Simulation summary

transition-state theory on r2SCAN+rVV10 predicts that bis(ethylcyclopentadienyl)ruthenium adsorbed on a full inhibitor layer of benzaldehyde (bound by benzaldehyde → benzaldehyde*; 2.2 per nm²), less one molecule per cell, on bare TiN(100) (1.78 nm² cell, gas at 10 Pa) (remark: not checked against measurements; with estimated vibrations) has a log10 of the equilibrium fractional coverage by the intact molecule at 250 °C, ignoring reactions of -0.4.

transition-state theory on rev-vdW-DF2//r2SCAN+rVV10 gives the reaction Ru(EtCp)(NC4H4) → Ru(EtCp)* + NC4H4* (Ru(EtCp)(NC4H4) = (ethylcyclopentadienyl)(pyrrolyl)ruthenium) at a full inhibitor layer of aniline (bound by aniline → C6H6N* + ½ H2; 5.4 per nm²), less one molecule per cell, on bare Cu(111) (1.48 nm² cell, gas at 10 Pa) (remark: not checked against measurements; a higher saddle may lie on the way; a surface atom is drawn up, over an unknown barrier; from a constrained structure, not a true saddle; the product can fall back, so it assumes a further step that takes 1 s; with estimated vibrations) a log10 of the net turnover frequency in s⁻¹ at 150 °C, neglecting competing reactions of -29.9, a log10 of the net turnover frequency in s⁻¹ at 250 °C, neglecting competing reactions of -25.6 and a log10 of the net turnover frequency in s⁻¹ at 350 °C, neglecting competing reactions of -23.5.

transition-state theory on r2SCAN+rVV10 predicts that the reaction [C8H18O3P]* + Mo(CO)6 → [C8H18O3P]Mo(CO)5* + CO at a full inhibitor layer of octylphosphonic acid (bound by OctPO3H2 + NH2* → PC8H18O3* + NH3; 4.3 per nm²), less one molecule per cell, on amorphous Si3N4 with 4.3 NH2 and 4.3 NH per nm² (1.16 nm² cell, gas at 10 Pa) (remark: not checked against measurements; its edge-sharing tetrahedra may be unusually reactive; one patch of a glass that a learned potential made; the reference layer relaxed to a lower form; the slab has a lower form; with estimated vibrations) has a log10 of the net turnover frequency in s⁻¹ at 150 °C, neglecting competing reactions of -17.8, a log10 of the net turnover frequency in s⁻¹ at 250 °C, neglecting competing reactions of -14.5 and a log10 of the net turnover frequency in s⁻¹ at 350 °C, neglecting competing reactions of -12.2.

transition-state theory on optB88-vdW//r2SCAN+rVV10 predicts that the reaction O-[C3H9Si]* + MoO2Cl2 → O-MoO2Cl* + [C3H9Si]Cl at a full inhibitor layer of (dimethylamino)trimethylsilane (bound by SiMe3(NMe2) + H* → SiC3H9* + C2H7N; 2.3 per nm²) on hydroxylated rutile SnO$_2$(110), with 4.7 terminal OH and 4.7 bridging OH per nm² (1.29 nm² cell, gas at 10 Pa) (remark: not checked against measurements; an unconfirmed saddle; sensitive to the slab's thickness; with estimated vibrations) has a log10 of the net turnover frequency in s⁻¹ at 250 °C, neglecting competing reactions of -18.9, a log10 of the net turnover frequency in s⁻¹ at 400 °C, neglecting competing reactions of -14.7 and a log10 of the net turnover frequency in s⁻¹ at 550 °C, neglecting competing reactions of -12.0.

transition-state theory on r2SCAN+rVV10 gives bis(cyclopentadienyl)nickel adsorbed on a full inhibitor layer of (dimethylamino)trimethylsilane (bound by SiMe3(NMe2) + H* → SiC3H9* + C2H7N; 2.8 per nm²) on amorphous SiO$_2$ with 4.1 OH per 100 Å² of surface (1.45 nm² cell) (remark: not checked against measurements; one patch of a glass that a learned potential made; the slab has a lower form; with estimated vibrations) an Arrhenius activation energy for molecular desorption (250 °C) of 0.44 eV, a log10 of the pre-exponential factor for molecular desorption in s⁻¹ at 250 °C of 16.2, a log10 of the rate coefficient for molecular desorption in s⁻¹ at 150 °C of 11.0, a log10 of the rate coefficient for molecular desorption in s⁻¹ at 250 °C of 12.0 and a log10 of the rate coefficient for molecular desorption in s⁻¹ at 350 °C of 12.7.

transition-state theory on optB88-vdW//r2SCAN+rVV10 predicts that the reaction O-H* + HfCp(NMe2)3 → O-Hf(C5H5)(NMe2)2* + HNMe2 (HfCp(NMe2)3 = (cyclopentadienyl)tris(dimethylamido)hafnium) at a full inhibitor layer of 1-hexyne (bound by BuCCH + OH* → C6H9* + H2O; 5.0 per nm²), less one molecule per cell, on amorphous HfO$_2$ with 6.7 OH per 100 Å² of surface (1.19 nm² cell, gas at 10 Pa) (remark: not checked against measurements; from a constrained structure, not a true saddle; one patch of a glass that a learned potential made; with estimated vibrations) has an Arrhenius activation energy for reaction from the adsorbed state (250 °C) of 3.66 eV, a log10 of the first-order rate constant for reaction of the adsorbed species, in s⁻¹, at 250 °C of -27.2 and a log10 of the reaction probability at 250 °C of -36.3.

transition-state theory on optB88-vdW//r2SCAN+rVV10 predicts that the reaction O-[C4H12NSi]* + HfCl4 → O-HfCl3* + [C4H12NSi]Cl at a full inhibitor layer of bis(dimethylamino)dimethylsilane (bound by SiMe2(NMe2)2 + H* → SiC4H12N* + C2H7N; 2.0 per nm²), less one molecule per cell, on native oxide of molybdenum, modeled as amorphous MoO$_3$ with 4.1 OH per nm² (1.46 nm² cell, gas at 10 Pa) (remark: not checked against measurements; a surface atom is drawn up, over an unknown barrier; from a constrained structure, not a true saddle; one patch of a glass that a learned potential made; the reference layer relaxed to a lower form; with estimated vibrations) has a log10 of the net turnover frequency in s⁻¹ at 150 °C, neglecting competing reactions of -7.9, a log10 of the net turnover frequency in s⁻¹ at 250 °C, neglecting competing reactions of -5.2 and a log10 of the net turnover frequency in s⁻¹ at 350 °C, neglecting competing reactions of -4.5.

optB88-vdW//r2SCAN+rVV10 gives the reaction Ru(dmbd)(CO)3 → RuC9H10O3* (in which its C bonds to the surface's O; Ru(dmbd)(CO)3 = tricarbonyl(2,3-dimethylbutadiene)ruthenium) on amorphous InGaZnO$_4$ with 6.9 OH per 100 Å² of surface (1.16 nm² cell) (remark: r2SCAN+rVV10 missed its lab check on barriers; one patch of a glass that a learned potential made; the slab has a lower form) an activation barrier from the adsorbed state of 0.96 eV and a ΔE$_{TS}$ (vs. separated reactants) of -0.06 eV.

RPBE//r2SCAN+rVV10 predicts that the reaction C4H10N* → C4H9N + H* at a full inhibitor layer of butylamine (bound by BuNH2 → C4H10N* + ½ H2; 2.5 per nm²) on bare ruthenium(0001) (1.57 nm² cell) (remark: r2SCAN+rVV10 missed its lab check on layers' densities and losses) has a barrier height of 0.84 eV, an energy change of reaction, with the products still adsorbed of 0.06 eV, a ΔE$_{rxn}$ (separated products) of -0.01 eV and a product desorption energy of -0.07 eV.

transition-state theory on r2SCAN+rVV10 gives the reaction [C6H6N]* + ZnEt2 → Et* + [C6H6N]ZnEt (ZnEt2 = diethylzinc) at a full inhibitor layer of aniline (bound by aniline + OH* → C6H6N* + H2O; 4.5 per nm²) on amorphous Al$_2$O$_3$ with 7.2 OH per 100 Å² of surface (1.11 nm² cell, gas at 10 Pa) (remark: not checked against measurements; a higher saddle may lie on the way; one patch of a glass that a learned potential made; the slab has a lower form; with estimated vibrations) a log10 of the attempt frequency for reaction from the adsorbed state in s⁻¹ at 250 °C of 11.7 and a log10 of the first-order rate constant for reaction of the adsorbed species, in s⁻¹, at 250 °C of -12.1.

rev-vdW-DF2//r2SCAN+rVV10 gives the reaction O-H* + Ru(dmbd)(CO)3 → O-Ru(CO)3(dmbd·H)* (Ru(dmbd)(CO)3 = tricarbonyl(2,3-dimethylbutadiene)ruthenium) on hydroxylated (0001) surface of hexagonal La$_2$O$_3$ with 10.0 OH groups per nm² (1.20 nm² cell) (remark: r2SCAN+rVV10 missed its lab check on barriers; a lower path may exist; other bonds change too; the slab has a lower form; the surface has many forms, and lower ones may exist) an activation barrier from the adsorbed state of 1.75 eV and a ΔE$_{TS}$ (vs. separated reactants) of 1.11 eV.

r2SCAN+rVV10 predicts that the reaction Hf(NMe2)4 → C8H23HfN4* + H* (by C-H scission; Hf(NMe2)4 = tetrakis(dimethylamido)hafnium) at a full inhibitor layer of benzoic acid (bound by PhCOOH → C7H5O2* + ½ H2; 2.0 per nm²) on bare tungsten(110) (1.48 nm² cell) has a d(C–H) of the reacting pair at the TS of 1.60 Å, a d(H–W) of the reacting pair at the TS of 2.95 Å and a d(C–W) of the reacting pair at the TS of 3.55 Å.